Simulation summary

| Formula | Theory | Result |
|---|---|---|
| gas-phase ligand exchange GeH4 + Al(N(CH3)2)3 → GeH3N(CH3)2 + AlH(N(CH3)2)2 | ωB97X-D3(BJ) | internuclear separation of the reacting Ge–H bond in the first reactant 1.53 Å; Mayer's bond order for the reacting germanium-hydrogen bond in the first-listed reactant 0.96; atomic charge of Ge in the first reactant from Hirshfeld population analysis 0.24 e; r(Al-N) for the reacting bond of reactant 2 1.78 Å; second-reactant Mayer bond order for the Al–N bond that undergoes reaction 1.11; Hirshfeld charge at the Al center of the second reactant 0.58 e |
| the gas-phase oxidative addition TaHCp2 + GeH4 → TaH2(GeH3)Cp2 | ωB97X-D3(BJ) | separation in the product of the germanium and hydrogen atoms whose bond was cleaved 2.48 Å; Mayer's bond order for the ruptured germanium-hydrogen bond in the reaction product 0.03; interatomic distance R(Ta-Ge) of the newly created bond in the product 2.64 Å; Mayer bond order of the new Ta-Ge bond in the product 0.98; interatomic distance R(Ta-H) of the newly created bond in the product 1.75 Å; Mayer bond order of the new Ta-H bond in the product 0.86 |